{"formula": "tetragonal Co3PdNi3", "sg": "I4mm, #107", "xc": "PBEsol", "remark": "without LO-TO splitting", "ω_max(Γ) [1/cm]": 280}
{"formula": "monoclinic Ba2PdGa2", "sg": "C2/m, #12", "xc": "PET-MAD-S 1.6 (machine-learned potential)", "remark": "without LO-TO splitting", "ω_max(Γ) [1/cm]": 165}
{"formula": "Sc3Zn2In", "sg": "P4/mmm", "xc": "PBEsol", "remark": "without LO-TO splitting", "ω_max(Γ) [1/cm]": 216}
{"formula": "cubic KBaHgSb", "sg": "F-43m, #216", "xc": "PBEsol", "remark": "without LO-TO splitting", "ω_max(Γ) [1/cm]": 124}
{"formula": "TiNbMnRu", "sg": "P4mm", "xc": "PET-OMat-S (machine-learned potential)", "remark": "without LO-TO splitting", "ω_max(Γ) [1/cm]": 330}
{"formula": "orthorhombic Co4Ni", "sg": "Immm, #71", "xc": "PET-OMat-S (machine-learned potential)", "remark": "without LO-TO splitting", "ω_max(Γ) [1/cm]": 243}
{"formula": "MoCoSi", "sg": "F-43m", "xc": "PET-OMat-S (machine-learned potential)", "remark": "without LO-TO splitting", "ω_max(Γ) [1/cm]": 317}
{"formula": "tetragonal In2GaAlTe4", "sg": "I-42m, #121", "xc": "PET-OMat-S (machine-learned potential)", "remark": "without LO-TO splitting", "ω_max(Γ) [1/cm]": 300}
{"formula": "tetragonal CaIr2SiGe", "sg": "P4/nmm, #129", "xc": "MACE-MPA-0 (machine-learned potential)", "remark": "without LO-TO splitting", "ω_max(Γ) [1/cm]": 384}
{"formula": "monoclinic Al2S2Se", "sg": "C2/m, #12", "xc": "rVV10", "remark": "without LO-TO splitting", "ω_max(Γ) [1/cm]": 475}
{"formula": "monoclinic Ti6CN3", "sg": "P21/m, #11", "xc": "PBEsol", "remark": "without LO-TO splitting", "ω_max(Γ) [1/cm]": 637}
{"formula": "rhombohedral KRuO3", "sg": "R-3m, #166", "xc": "PBEsol", "remark": "without LO-TO splitting", "ω_max(Γ) [1/cm]": 675}